According to PBE, Tl2PtTiS4 (space group I4/mcm) has an effective mass of electrons of 0.33 m₀.
At the r²SCAN+rVV10 level, RbTlSb2Te4 (space group P2/m) shows a net magnetization of 0.00 μB per atom.
At the r²SCAN level, WAl5 (space group R-3c) shows a formation energy per atom of -0.17 eV/atom.
According to r²SCAN, Sr3NiC6 (space group P63/m) has a formation energy per atom of -0.17 eV/atom.
At the Boltzmann equation in r²SCAN level, Cs3AuGe4 (space group Pmmn) (temperature: 300) shows a r2SCAN BTE lattice thermal conductivity at 300 K, averaged over x, y and z of 0.40 W/mK.
At the an independent-particle absorption spectrum (r²SCAN+rVV10, shifted to HSE06's gap) level, Na2SnO2 (sodium stannite) (space group Pbca) shows a refractive-index anisotropy at 589 nm of 0.339, a refractive index at a wavelength of 589 nm of 2.25 and a calculated blueshift of the optical absorption onset from the electronic band gap of 0.33 eV.
According to r²SCAN, Li4ScF7 (space group F-43m) has a mass per unit volume of 2.31 g/cm3, a formation energy ΔEcp relative to the most competing phases of 21 meV/atom and an atomization energy per atom of 4.89 eV/atom.
According to r²SCAN, Ca2GeAsN2 (space group P4mm) has an atomic volume of 16.0 Å^3/atom.